- Y$_3$Ga$_4$Al$_4$ in Immm: DFT (r2SCAN) spectral position of the reflectivity minimum 740 nm, reflectivity at the dip wavelength 56 %
- TiRhIr6 in Fm-3m: DFT (r2SCAN) spectral position of the reflectivity minimum 660 nm, reflectivity at the dip wavelength 70 %
- Ba6O5F in C2/m: DFT (r2SCAN) spectral position of the reflectivity minimum 680 nm, reflectivity at the dip wavelength 0.0 %
- Y4CuTe3 in Cmmm: r²SCAN+rVV10 spectral position of the reflectivity minimum 510 nm, reflectivity at the dip wavelength 23 %
- Sr$_2$Ag$_6$P$_5$ in I4/mmm: DFT (r2SCAN) spectral position of the reflectivity minimum 690 nm, reflectivity at the dip wavelength 32 %
- B2 YAl: DFT (r2SCAN) spectral position of the reflectivity minimum 460 nm, reflectivity at the dip wavelength 58 %
- Mg$_2$Zr$_2$Pd$_3$ in R3m: DFT (r2SCAN) spectral position of the reflectivity minimum 420 nm, reflectivity at the dip wavelength 39 %
- CaAuZn in Imm2: DFT (r2SCAN) spectral position of the reflectivity minimum 610 nm, reflectivity at the dip wavelength 60 %